| compound | system | theory | remark | result |
|---|---|---|---|---|
| amorphous InGaZnO4 | O atom (bonded to 1 In, 1 Ga and 1 Zn; 2.55 Å from the defect) at interstitial H (charge -1; as H on metal; nearest metals Zn at 1.6 Å, Ga at 1.9 Å, Zn at 2.7 Å, Zn at 3.0 Å and Zn at 3.6 Å) | r2SCAN meta-GGA | such values missed their lab check; a learned potential made the glass; usually not the lowest form at this charge | ¹⁷O NMR quadrupolar coupling parameter C_Q 4.50 MHz; EFG asymmetry parameter η 0.35 |
| indium zinc oxide (amorphous, 5 In per 1 Zn) | O atom (bonded to 2 In and 2 Zn; 3.95 Å from the defect) at interstitial H (charge +1; as a hydroxyl; nearest metals In at 2.6 Å, In at 2.7 Å, In at 2.7 Å, In at 2.8 Å and In at 3.0 Å) | LAK on r2SCAN geometries | such values missed their lab check; a learned potential made the glass; the sign means little, as η is near 1 | ¹⁷O NMR quadrupolar coupling parameter C_Q -1.48 MHz |
| indium gallium oxide (amorphous, 1 In per 5 Ga) | O atom (bonded to 2 In and 2 Ga; 3.15 Å from the defect) at an O vacancy holding one H (charge +1; as H on metal; the missing O was bonded to 3 Ga; nearest metals Ga at 1.8 Å, Ga at 2.2 Å, Ga at 2.3 Å, Ga at 2.8 Å and Ga at 3.4 Å) | r2SCAN meta-GGA | such values missed their lab check; a learned potential made the glass | ¹⁷O NMR quadrupolar coupling parameter C_Q -2.04 MHz; EFG asymmetry parameter η 0.38 |
| indium gallium oxide (amorphous, 1 In per 1 Ga) | O atom (of a hydroxyl; neighbours Ga at 1.98 Å (which has 5 O), Ga at 2.04 Å (5 O), In at 2.44 Å (5 O); H at 1.001 Å; 1.0 Å from the defect) at interstitial H (charge -1; as a hydroxyl; nearest metals Ga at 2.4 Å, Ga at 2.5 Å, Ga at 2.5 Å, Ga at 2.8 Å and In at 2.9 Å) | r2SCAN meta-GGA | such values missed their lab check; a learned potential made the glass; it may ionize in a larger cell; metals trap two of the electrons, and in HSE06 such forms are almost never as stable as charge +1; includes a lasting rearrangement of the glass | ¹⁷O NMR quadrupolar coupling parameter C_Q -4.00 MHz; EFG asymmetry parameter η 0.15 |
| amorphous mixed oxide of indium, gallium and zinc in the atomic proportions 3:2:1 | O atom (bonded to 2 In, 1 Ga and 2 Zn; to 2 In, 1 Ga and 1 Zn without the defect; 3.01 Å from the defect) at interstitial H (charge -1; as a hydroxyl; nearest metals Ga at 2.3 Å, Zn at 2.5 Å, Ga at 2.6 Å, In at 2.8 Å and In at 2.8 Å) | r2SCAN meta-GGA | such values missed their lab check; a learned potential made the glass; metals trap two of the electrons, and in HSE06 such forms are almost never as stable as charge +1; includes a lasting rearrangement of the glass | ¹⁷O NMR quadrupolar coupling parameter C_Q 3.45 MHz; EFG asymmetry parameter η 0.64 |
| amorphous In-Ga-Zn oxide (In:Ga:Zn = 4:2:3) | O atom (bonded to 1 In and 3 Zn; 2.96 Å from the defect) at an O vacancy holding one H (charge +1; as H on metal; the missing O was bonded to 1 In, 1 Ga and 2 Zn; nearest metals Ga at 1.7 Å, Zn at 2.1 Å, In at 2.5 Å, Zn at 2.8 Å and Zn at 3.5 Å) | r2SCAN meta-GGA | such values missed their lab check; a learned potential made the glass | ¹⁷O NMR quadrupolar coupling parameter C_Q 1.91 MHz; EFG asymmetry parameter η 0.12 |
| amorphous mixed oxide of indium, gallium and zinc in the atomic proportions 1:1:2 | O atom (bonded to 2 Ga and 1 Zn; 3.07 Å from the defect) at interstitial H (charge -1; as H on metal; nearest metals Zn at 1.7 Å, In at 2.1 Å, Zn at 2.3 Å, Ga at 2.6 Å and In at 3.2 Å) | HSE06 on r2SCAN geometries | such values missed their lab check; a learned potential made the glass; usually not the lowest form at this charge | ¹⁷O NMR quadrupolar coupling parameter C_Q 6.08 MHz |
| gallium zinc oxide (amorphous, 5 Ga per 1 Zn) | O atom (bonded to 3 Ga; 3.75 Å from the defect) at an O vacancy (charge +2; the missing O was bonded to 2 Ga and 1 Zn; nearest metals Ga at 2.0 Å, Zn at 2.4 Å, Ga at 2.9 Å, Ga at 3.0 Å and Ga at 3.1 Å) | r2SCAN meta-GGA | such values missed their lab check; a learned potential made the glass; includes a lasting rearrangement of the glass | ¹⁷O NMR quadrupolar coupling parameter C_Q 5.86 MHz; EFG asymmetry parameter η 0.40 |
| indium zinc oxide (amorphous, 1 In per 2 Zn) | O atom (of a hydroxyl; neighbours Zn at 1.98 Å (which has 4 O), Zn at 2.10 Å (5 O), Zn at 2.14 Å (5 O); H at 0.986 Å; 0.99 Å from the defect) at interstitial H (charge -1; as a hydroxyl; nearest metals Zn at 2.3 Å, Zn at 2.6 Å, Zn at 2.6 Å, Zn at 2.6 Å and Zn at 2.7 Å) | LAK on r2SCAN geometries | such values missed their lab check; a learned potential made the glass; it may ionize in a larger cell; metals trap two of the electrons, and in HSE06 such forms are almost never as stable as charge +1; the sign means little, as η is near 1 | ¹⁷O NMR quadrupolar coupling parameter C_Q -5.30 MHz; EFG asymmetry parameter η 0.83 |
| amorphous mixed oxide of indium, gallium and zinc in the atomic proportions 1:2:1 | O atom (bonded to 2 In and 2 Ga; 2.45 Å from the defect) at an O vacancy holding one H (charge +1; as H on metal; the missing O was bonded to 1 In and 2 Ga; nearest metals Ga at 1.8 Å, In at 1.9 Å, Ga at 2.2 Å, Ga at 3.6 Å and Ga at 3.7 Å) | HSE06 on r2SCAN geometries | such values missed their lab check; a learned potential made the glass; includes a lasting rearrangement of the glass; the sign means little, as η is near 1 | ¹⁷O NMR quadrupolar coupling parameter C_Q -4.30 MHz |
| indium gallium oxide (amorphous, 2 In per 1 Ga) | O atom (bonded to 2 In and 1 Ga at 1.90 to 2.04 Å), quenched structure 1, no defects | r2SCAN meta-GGA | such values missed their lab check; a learned potential made the glass | ¹⁷O NMR quadrupolar coupling parameter C_Q 5.13 MHz; EFG asymmetry parameter η 0.29 |
| gallium zinc oxide (amorphous, 1 Ga per 2 Zn) | O atom (bonded to 2 Ga and 2 Zn; to 2 Ga and 1 Zn without the defect; 2.66 Å from the defect) at an O vacancy holding two H (charge 0; as two H on metals; the missing O was bonded to 2 Ga and 1 Zn; nearest metals Ga at 1.8 Å, Zn at 2.0 Å, Zn at 2.5 Å, Zn at 2.6 Å and Zn at 3.5 Å) | r2SCAN meta-GGA | such values missed their lab check; a learned potential made the glass; includes a lasting rearrangement of the glass | ¹⁷O NMR quadrupolar coupling parameter C_Q 3.75 MHz; EFG asymmetry parameter η 0.64 |
| amorphous In-Ga-Zn oxide (In:Ga:Zn = 1:3:6) | O atom (bonded to 1 Ga and 2 Zn at 1.80 to 1.96 Å), defect-free, quenched sample 1 | LAK on r2SCAN geometries | such values missed their lab check; a learned potential made the glass | ¹⁷O NMR quadrupolar coupling parameter C_Q 4.12 MHz |
| amorphous In-Ga-Zn oxide (In:Ga:Zn = 3:1:2) | O atom (bonded to 1 In and 2 Zn; 3.49 Å from the defect) at an O vacancy holding one H (charge +1; as H on metal; the missing O was bonded to 3 In and 1 Ga; nearest metals In at 2.0 Å, In at 2.2 Å, In at 2.3 Å, Ga at 2.8 Å and Zn at 3.2 Å) | r2SCAN meta-GGA | such values missed their lab check; a learned potential made the glass | ¹⁷O NMR quadrupolar coupling parameter C_Q 4.30 MHz; EFG asymmetry parameter η 0.56 |
| indium zinc oxide (amorphous, 2 In per 1 Zn) | O atom (bonded to 2 In and 2 Zn; 2.62 Å from the defect) at interstitial H (charge -1; as H on metal; nearest metals In at 1.9 Å, In at 1.9 Å, In at 3.0 Å, In at 3.1 Å and In at 3.4 Å) | HSE06 on r2SCAN geometries | such values missed their lab check; a learned potential made the glass; the structure isn't a minimum in HSE06; usually not the lowest form at this charge | ¹⁷O NMR quadrupolar coupling parameter C_Q -2.87 MHz |
| amorphous mixed oxide of indium, gallium and zinc in the atomic proportions 2:1:2 | O atom (bonded to 1 In, 2 Ga and 1 Zn; 2.86 Å from the defect) at an O vacancy (charge 0; the missing O was bonded to 2 Ga and 1 Zn; nearest metals Ga at 1.4 Å, Ga at 1.7 Å, Zn at 2.0 Å, Zn at 3.0 Å and In at 3.2 Å) | LAK on r2SCAN geometries | such values missed their lab check; a learned potential made the glass | ¹⁷O NMR quadrupolar coupling parameter C_Q 3.60 MHz |